DFT results

## NiSiO3 [R-3, No. 148], uniaxial ε_[0001] = -2.25%, ε⊥ = 0
TASK results
net magnetization: 0.40 μB/atom

## La2Ni2GeP [P-6m2]
GGA-PBEsol results
average volume per atom: 19.5 Å³ per atom

## ordered Cd0.5Zn0.5S [Pmn2_1, No. 31], constrained to the HgZnS2 lattice
HSE results
calculated minimum direct band gap: 2.485 eV

## WNi3Mg2 [P4/mmm, No. 123]
TPSS results
DOS near EF (about ±0.2 eV): 0.580 states/eV per atom

## Cd6TeS5 [Cm, No. 8]
rVV10 results
remark: without LO-TO splitting
maximum zone-center phonon frequency (no LO-TO splitting): 295 cm-1

## TiIr [Cmcm, No. 63]
r²SCAN results
ρ: 13.42 g/cm3
mean nearest-neighbor separation: 2.645 angstrom
unit-cell parameter a: 6.897 angstrom
b-axis lattice constant: 8.191 angstrom
c-axis lattice parameter: 4.207 angstrom
average distance from the Ti site to its first coordination shell: 2.750 angstrom

## CsLaTe2 [R3m], -1.2% uniaxial strain along [11-20]
HSE results
c-axis lattice parameter: 27.13 angstrom
ρ: 5.025 g/cm3
mean nearest-neighbor separation: 3.392 angstrom
smallest first-neighbour distance of cesium: 3.825 angstrom
d_max from Cs to its first coordination shell: 3.905 angstrom
average Poisson strain: 0.320 %

## In4BP5 [R3m]
PET-OMAD-S (machine-learned potential) results
average volume per atom: 22.6 Å³ per atom

## KScSe2 [R-3m], on the lattice of KScS2
r²SCAN results
mean nearest-neighbor separation: 2.766 angstrom
mean distance between the selenium site and the 3 closest atoms: 2.663 angstrom

## Ta3NbN4 [P-6m2]
GGA-PBEsol results
enthalpy of formation: -1.33 eV/atom

## As2SSe2 [R-3m, No. 166]
r2SCAN+D3(BJ) results
remark: without LO-TO splitting
maximum zone-center phonon frequency (no LO-TO splitting): 270 cm-1

## H2InBr5 [P1, No. 1]
rVV10 results
bulk modulus: 10 GPa